formula  symmetry  case  theory  result
yttrium indium zinc sulfide YInZnS$_{3}$  Cmcm  $\mathrm{Zn_{In}}^{0}$, simulation box of 36 atoms  HSE06  theoretical maximum gap around the Fermi energy 1.125 eV; theoretical energy gap between occupied and unoccupied states 1.125 eV; net magnetic moment of the simulation cell (spin only) 1 μ_B; largest local magnetic moment (spin contribution) 0.458 μ_B
Al$_{4}$Au$_{3}$AgS$_{2}$Te$_{6}$  P1  -  PBEsol  ΔH$_{f}$ -0.32 eV atom⁻¹
YSc$_{3}$Ni$_{4}$ intermetallic  R$\bar{3}$m  -  PET-OMat-S (machine-learned potential)  B$_{0}$ 90 GPa
Ni$_{3}$Al intermetallic  Pmmn  (100) facet, film thickness 6.1 Å  HSE06  electronic density of states near the Fermi level (within about 0.2 eV) 0.582 states/eV per atom
Ga$_{7}$As$_{4}$Sb$_{3}$  P1  $\mathrm{Ge_{Sb}}$ (site 1 of 3), on 1 of 6 sublattice sites  r²SCAN  length of lattice vector a 4.102 Å; unit cell dimension b 5.848 Å; lattice parameter c 14.91 Å; average of the 4 shortest interatomic distances from the doping site 2.444 Å; volumetric strain based on volume per atom -1.668 %
SrAuBi intermetallic  P6$_{3}$mc  (11$\bar{2}$0) facet, film thickness 7.2 Å  LDA  conduction band minimum below the vacuum level 3.58 eV
Nb$_{2}$GeO$_{6}$  Cc  $\mathrm{Bi_{Nb}}$ (site 2 of 2), on 1 of 8 sublattice sites  LDA  theoretical maximum gap around the Fermi energy 2.050 eV; theoretical energy gap between occupied and unoccupied states 2.050 eV
Lu8CNO6  Fm-3m  -  r²SCAN  ρ$_{calc}$ 12.13 g/cc; mean nearest-neighbour distance 2.350 Å; length of lattice vector a 9.411 Å; average distance from N to its 6 nearest neighbors 2.359 Å; average distance from C to its 6 nearest neighbors 2.346 Å